Computed values

At the DFT (r2SCAN) level, a (11-20)-oriented ZrBeB surface (P-6m2) (8.5 Å film) shows a mean distance to the nearest neighbour of 2.095 Å, a distance between the film's outermost nuclei of 6.763 Å and a shortest distance between two atoms of 1.847 Å.

At the DFT-PBE level, a (100)-oriented orthorhombic nickel germanide surface (8.1 Å film) shows a mean distance to the nearest neighbour of 2.379 Å, a distance between the film's outermost nuclei of 7.324 Å and a shortest distance between two atoms of 2.337 Å.

According to DFT (LDA), the (100) surface of Cd2SSe (Pmn21) (4.2 Å film) has a mean distance to the nearest neighbour of 2.453 Å, a distance between the film's outermost nuclei of 2.687 Å and a shortest distance between two atoms of 2.419 Å.

At the DFT-PBEsol level, the (11-20) surface of Ge5Si2C (P3m1) (3.8 Å film) shows a mean distance to the nearest neighbour of 2.193 Å, a distance between the film's outermost nuclei of 2.721 Å and a shortest distance between two atoms of 1.831 Å.

According to DFT-PBEsol, a (0001)-oriented α-zirconium surface (P6₃/mmc) (12.8 Å film) has a mean distance to the nearest neighbour of 3.053 Å, a distance between the film's outermost nuclei of 10.01 Å and a shortest distance between two atoms of 3.021 Å.

At the DFT-PBEsol level, a (001)-oriented Ni₃Fe₂Mn surface (P2/m) (12.2 Å film) shows a mean distance to the nearest neighbour of 2.432 Å, a distance between the film's outermost nuclei of 10.25 Å and a shortest distance between two atoms of 2.414 Å.

According to DFT-PBEsol, a (100)-oriented rutile-type palladium(II) fluoride surface (7.2 Å film) has a mean distance to the nearest neighbour of 2.097 Å, a distance between the film's outermost nuclei of 6.699 Å and a shortest distance between two atoms of 2.077 Å.

According to DFT-PBE, a (11-20)-oriented GaTi₂As₃ surface (P-6m2) (5.4 Å film) has a mean distance to the nearest neighbour of 2.511 Å, a distance between the film's outermost nuclei of 4.245 Å and a shortest distance between two atoms of 2.451 Å.

According to DFT-PBEsol, the (010) surface of Ca2SnO4 (Pbam) (4.8 Å film) has a mean distance to the nearest neighbour of 2.098 Å, a distance between the film's outermost nuclei of 3.519 Å and a shortest distance between two atoms of 2.033 Å.

At the PBE+D3(BJ) level, an atomically thin sheet of HfSSe (P2₁/m) (1 layer) shows a mean distance to the nearest neighbour of 2.581 Å, a height between the outermost atoms of 3.235 Å, a lattice constant a of 3.676 Å and a lattice constant b of 6.349 Å.

According to DFT-PBEsol, a (001)-oriented TiHf₂C₃ surface (Immm) (14.3 Å film) has a mean distance to the nearest neighbour of 2.196 Å, a distance between the film's outermost nuclei of 12.52 Å and a shortest distance between two atoms of 2.132 Å.

At the DFT-PBE level, a (0001)-oriented Zr₃N₂ surface (R-3c) (10.5 Å film) shows a mean distance to the nearest neighbour of 2.183 Å, a distance between the film's outermost nuclei of 9.552 Å and a shortest distance between two atoms of 2.056 Å.

At the DFT-PBE level, the (001) surface of ullmannite-type PdSbS (P213) (6.3 Å film) shows a mean distance to the nearest neighbour of 2.474 Å, a distance between the film's outermost nuclei of 4.607 Å and a shortest distance between two atoms of 2.468 Å.

At the DFT-PBEsol level, a (100)-oriented indium bismuthide surface (P4/nmm) (7.3 Å film) shows a mean distance to the nearest neighbour of 3.184 Å, a distance between the film's outermost nuclei of 4.813 Å and a shortest distance between two atoms of 3.123 Å.

According to DFT-PBEsol, an atomically thin sheet of Pb₂SeSO₆ has a mean distance to the nearest neighbour of 1.767 Å, a height between the outermost atoms of 2.655 Å, a lattice constant a of 5.756 Å, a lattice constant b of 6.660 Å, a mean distance from Se to its 3 nearest neighbours of 1.727 Å and a mean distance from S to its 3 nearest neighbours of 1.556 Å.

According to DFT-PBE, a (100)-oriented FeB-type titanium monosilicide surface (9.8 Å film) has a mean distance to the nearest neighbour of 2.462 Å, a distance between the film's outermost nuclei of 8.148 Å and a shortest distance between two atoms of 2.383 Å.

At the DFT-PBEsol level, the (10-10) surface of ZrVC2 (R-3m) (5.4 Å film) shows a mean distance to the nearest neighbour of 1.986 Å, a distance between the film's outermost nuclei of 4.492 Å and a shortest distance between two atoms of 1.835 Å.

According to DFT (r2SCAN), a (100)-oriented MoNb₃CN₂ surface (I4mm) (4.4 Å film) has a mean distance to the nearest neighbour of 2.112 Å, a distance between the film's outermost nuclei of 2.683 Å and a shortest distance between two atoms of 2.090 Å.

According to DFT-PBE, a (10-10)-oriented NiAs-type BiRh surface (10.9 Å film) has a mean distance to the nearest neighbour of 2.734 Å, a distance between the film's outermost nuclei of 9.436 Å and a shortest distance between two atoms of 2.690 Å.

At the DFT-PBEsol level, a (10-10)-oriented AlMg surface (R-3m) (3.5 Å film) shows a mean distance to the nearest neighbour of 2.813 Å, a distance between the film's outermost nuclei of 2.671 Å and a shortest distance between two atoms of 2.669 Å.

According to DFT-PBEsol, a (001)-oriented Bi₂Ca surface (Cmcm) (4.5 Å film) has a mean distance to the nearest neighbour of 3.066 Å, a distance between the film's outermost nuclei of 2.579 Å and a shortest distance between two atoms of 2.961 Å.

At the DFT-PBEsol level, a (001)-oriented TaAgS₃ surface (Pnma) (18.4 Å film) shows a mean distance to the nearest neighbour of 2.364 Å, a distance between the film's outermost nuclei of 16.40 Å and a shortest distance between two atoms of 2.240 Å.

According to DFT-PBE, a (110)-oriented PbGe surface (F-43m) (9.1 Å film) has a mean distance to the nearest neighbour of 2.785 Å, a distance between the film's outermost nuclei of 7.582 Å and a shortest distance between two atoms of 2.762 Å.

At the DFT (LDA) level, a (110)-oriented ordered Mg₀.₅Zn₀.₅O surface (P4/mmm) (6.3 Å film) shows a mean distance to the nearest neighbour of 2.084 Å, a distance between the film's outermost nuclei of 4.286 Å and a shortest distance between two atoms of 2.067 Å.

At the DFT-PBE level, a (110)-oriented ordered Ti₀.₅Zr₀.₅C surface (P4/mmm) (15.9 Å film) shows a mean distance to the nearest neighbour of 2.222 Å, a distance between the film's outermost nuclei of 13.73 Å and a shortest distance between two atoms of 2.078 Å.

According to DFT (r2SCAN), a (100)-oriented LaBC surface (I4mm) (8.0 Å film) has a mean distance to the nearest neighbour of 1.834 Å, a distance between the film's outermost nuclei of 5.726 Å and a shortest distance between two atoms of 1.420 Å.

According to DFT-PBEsol, a (11-20)-oriented TiWC₂ surface (R-3m) (9.1 Å film) has a mean distance to the nearest neighbour of 2.090 Å, a distance between the film's outermost nuclei of 7.731 Å and a shortest distance between two atoms of 2.015 Å.

At the DFT-PBEsol level, the (110) surface of Pb5SSe4 (I4/mmm) (12.1 Å film) shows a mean distance to the nearest neighbour of 2.857 Å, a distance between the film's outermost nuclei of 9.096 Å and a shortest distance between two atoms of 2.730 Å.

At the DFT-PBEsol level, a (100)-oriented Al₂BP₃ surface (I-4m2) (7.2 Å film) shows a mean distance to the nearest neighbour of 2.157 Å, a distance between the film's outermost nuclei of 5.846 Å and a shortest distance between two atoms of 1.926 Å.

According to DFT (LDA), a (001)-oriented ordered Hf₀.₅Zr₀.₅O₂ surface (P2₁/c) (8.0 Å film) has a mean distance to the nearest neighbour of 1.999 Å, a distance between the film's outermost nuclei of 6.777 Å and a shortest distance between two atoms of 1.952 Å.

According to PBE+D3(BJ), an atomically thin sheet of ordered NbW₀.₅Mo₀.₅S₄ (Cm) (2 layers) has a mean distance to the nearest neighbour of 2.418 Å, a height between the outermost atoms of 9.051 Å and a mean spacing of the layers of 5.896 Å.

At the DFT-PBE level, a (100)-oriented IrTiSi₂ surface (Pmn2₁) (7.9 Å film) shows a mean distance to the nearest neighbour of 2.450 Å, a distance between the film's outermost nuclei of 6.257 Å and a shortest distance between two atoms of 2.320 Å.